Computed values

compound & symmetry & theory & mean electron effective mass [m_e] \\
\hline
C₇H₁₀N₂O₅ & No. 4 & r2SCAN+rVV10 & 12.00 \\
MgCdP₂O₇ & No. 5 & r2SCAN meta-GGA & 0.52 \\
Ba₂YScO₅ & No. 36 & r2SCAN meta-GGA & 0.71 \\
Li2Ge2O5 & Ccc2 & r2SCAN meta-GGA & 0.53 \\
C20H28NiS6 & P-1 & r2SCAN+rVV10 & 2.90 \\
LaThN2I & P21/m & r2SCAN+rVV10 & 0.86 \\
Nb₃O₇F & No. 8 & r2SCAN meta-GGA & 1.10 \\
molybdenum tetrafluoride & No. 1 & r2SCAN+U+rVV10 & 11.00 \\
FeH₂Cl₂ & No. 66 & r2SCAN+U+rVV10 & 40.00 \\
Na₅SiP₃ & No. 14 & r2SCAN meta-GGA & 0.90 \\
K₂HgSnTe₂Se₂ & No. 42 & r2SCAN+rVV10 & 0.37 \\
ZrV₂Se₄ & No. 8 & r2SCAN meta-GGA & 1.10 \\
LaAl(BO₃)₂ & No. 148 & r2SCAN meta-GGA & 5.60 \\
SrPtO3 & P63mc & r2SCAN meta-GGA & 2.70 \\
C18H17N3OS & P-1 & r2SCAN+rVV10 & 3.30 \\
LiEuAs₂O₇ & No. 1 & r2SCAN meta-GGA & 14.00 \\